We ran HSE on a V_O–NH complex near the a-SiO2/a-InGaZnO4 interface (model 2) (1.3 Å into the a-InGaZnO4 from interface 2) (remark: one site in one model; this method missed its lab check) and found that its 14N isotropic hyperfine interaction at the main spin-bearing atom, charge state +3 is 36.6 MHz.

We ran HSE on an O vacancy with added N near the interface of orthorhombic Hf0.5Zr0.5O2(100) on amorphous SiO2 (orthorhombic Hf0.5Zr0.5O2 side, distance to interface 1 = 0.3 Å) (remark: one site in one model; this method missed its lab check) and found that its 14N isotropic hyperfine interaction at the main spin-bearing atom, charge state +3 is 17.7 MHz.

We ran HSE06+D3(BJ) on an O vacancy with added N near the interface of amorphous HfO2 on monolayer WSe2 (2.0 Å into the amorphous HfO2 from interface 1) (remark: one site in one model; this method missed its lab check) and found that its 14N isotropic hyperfine interaction at the main spin-bearing atom, charge state 0 is 19.2 MHz.

We ran HSE on near-interfacial V_O defect with one N atom added, a-Al2O3 on a-InGaZnO4 (5.1 Å into the a-Al2O3 from interface 2) (remark: one site in one model; this method missed its lab check) and found that its 14N isotropic hyperfine interaction at the main spin-bearing atom, charge state 0 is 17.3 MHz.